Simulation summary

MACE-MPA-0 (machine-learned potential) gives a titanium-on-hafnium substitution in cubic Fe₄MoHf (F-43m, no. 216) (sublattice concentration 1/4) a substitution energy of -0.06 eV.

DFT-r2SCAN predicts that tetragonal Ir₂CaSiGe (I4mm, no. 107) has a volume of 17.3 Å³ per atom.

BEEF-vdW predicts that a neutral Pd vacancy (4-fold site) in Pd5CuSe8 (I-4m2) (28-atom cell, from the pure elements) (remark: doubtful: it includes the strain energy of another functional's geometry) has a defect formation energy of 0.41 eV.

DFT-HSE06 predicts that the (010) surface of MgCdHgS3 (Imm2) (4.1 Å film) has a surface energy of 0.32 J/m².

vdW-DF-cx predicts that a (100)-oriented film of NiBaO₂ (thickness ≈ 14 Å, S substituted for the outermost O) has a net moment of 0.00 μB per atom.

PET-OMat-S (machine-learned potential) predicts that orthorhombic Sn₃PbCd₄S₈ (Pmm2, no. 25) has a volume of 23.2 Å³ per atom.

DFT-PBEsol gives the (11-20) facet of rhombohedral ordered Ba₀.₅Sr₀.₅Cl₂ (R-3m, no. 166) (10.0 Å thick film) an ionization potential of 6.22 eV.

r2SCAN+D3(BJ) gives a two-dimensional crystal of tetragonal thorium nitride iodide (P4/nmm, no. 129) (1 monolayer) a cleavage energy of 0.28 J/m².

DFT-r2SCAN predicts that MgCu2In (Fm-3m) has an energy of formation of -0.09 eV per atom.

DFT-r2SCAN predicts that a neutral Fe vacancy (site 2 of 4) in Fe15Si (Pm-3m) (32-atom cell) has a density of states within about 0.4 eV of the Fermi level of 0.616 states/eV per atom, a spin polarisation near the Fermi level of -47.34 %, a net spin moment of the cell of 75.92 μB and a largest spin moment on one atom of 2.935 μB.

DFT-r2SCAN predicts that a neutral phosphorus antisite on the arsenic site (next to 5 Al and 1 Ga) in triclinic Al₆GaP₃As₄ (P-1, no. 2) (28-atom supercell) has a density of states within about 0.4 eV of the Fermi level of 0.326 states/eV per atom.

vdW-DF3-opt1 gives a magnesium-on-niobium substitution (12-fold site) in tetragonal Nb₃B₂ (P4/mbm, no. 127) (sublattice concentration 1/18) a substitution energy of 1.44 eV.

DFT-HSE06 predicts that the (100) facet of tetragonal GaRhRuTa (I-4m2, no. 119) (10.3 Å thick film) has a density of states within about 0.2 eV of the Fermi level of 0.413 states/eV per atom.

r2SCAN+SOC predicts that a sheet of Ta3Mo3S5NSe6 (middle pair) (remark: doubtful) has a work function of 5.90 eV.

DFT-PBEsol gives the (11-20) facet of hexagonal Ni₅Pd (P-6m2, no. 187) (7.6 Å thick film) a work function of 4.68 eV.

DFT-r2SCAN predicts that a neutral Pt vacancy in LiHfPtAl (F-43m) (32-atom cell, from the pure elements) has a defect formation energy of 5.61 eV.